Computed values

Hg2MgTe3 (space group Cc, monoclinic) | derived from HSE06, and from the study of doping limits (r2SCAN, against HSE06's band edges) | separation of the n-type and p-type Fermi-level pinning energies 1.22 eV
CuTe2Y (space group P3m1, trigonal) | derived from HSE06, and from the study of doping limits (r2SCAN+rVV10, against HSE06's band edges) | separation of the n-type and p-type Fermi-level pinning energies 0.38 eV
B5CaF3O7 (space group Cmc21, orthorhombic) | derived from HSE06, and from the study of doping limits (r2SCAN, against HSE06's band edges) | separation of the n-type and p-type Fermi-level pinning energies 4.60 eV
O2SSc2 (space group P63/mmc, hexagonal) | derived from HSE06, and from the study of doping limits (r2SCAN, against HSE06's band edges) | separation of the n-type and p-type Fermi-level pinning energies 3.66 eV
Mg2N3P (space group Cmc21, orthorhombic) | derived from HSE06, and from the study of doping limits (r2SCAN, against HSE06's band edges) | separation of the n-type and p-type Fermi-level pinning energies 3.80 eV
AgCuI2 (space group I-42d, tetragonal) | derived from HSE06, and from the study of doping limits (r2SCAN, against HSE06's band edges) | separation of the n-type and p-type Fermi-level pinning energies 0.80 eV
Cu8SiS6 (space group Pmn21) | derived from HSE06, and from the study of doping limits (r2SCAN, against HSE06's band edges) | separation of the n-type and p-type Fermi-level pinning energies 0.63 eV
CaO6Pt3 (space group Cmmm, orthorhombic) | derived from HSE06, and from the study of doping limits (r2SCAN, against HSE06's band edges) | separation of the n-type and p-type Fermi-level pinning energies 2.36 eV
Cu2Ga2Se3S (space group C2) | derived from HSE06, and from the study of doping limits (r2SCAN, against HSE06's band edges) | separation of the n-type and p-type Fermi-level pinning energies 1.34 eV
CuGaMg2Se4 (space group I-42m, tetragonal) | derived from HSE06, and from the study of doping limits (r2SCAN, against HSE06's band edges) | separation of the n-type and p-type Fermi-level pinning energies 1.03 eV
In3S6Sc (space group R3, rhombohedral) | derived from HSE06, and from the study of doping limits (r2SCAN, against HSE06's band edges) | separation of the n-type and p-type Fermi-level pinning energies 1.73 eV
AlN3SiSr (space group Cc, monoclinic) | derived from HSE06, and from the study of doping limits (r2SCAN, against HSE06's band edges) | separation of the n-type and p-type Fermi-level pinning energies 2.31 eV
Sr2NdTaO6 (space group P21/c) | derived from HSE06, and from the study of doping limits (r2SCAN, against HSE06's band edges) | separation of the n-type and p-type Fermi-level pinning energies 2.66 eV
wurtzite CdTe (space group P63mc) | derived from HSE06, and from the study of doping limits (r2SCAN+rVV10, against HSE06's band edges) | separation of the n-type and p-type Fermi-level pinning energies 2.22 eV
Mg2N8Si5 (space group Cc, monoclinic) | derived from HSE06, and from the study of doping limits (r2SCAN, against HSE06's band edges) | separation of the n-type and p-type Fermi-level pinning energies 2.81 eV
O2Ti-II (space group Pbcn, orthorhombic) | derived from HSE06, and from the study of doping limits (r2SCAN, against HSE06's band edges) | separation of the n-type and p-type Fermi-level pinning energies 2.81 eV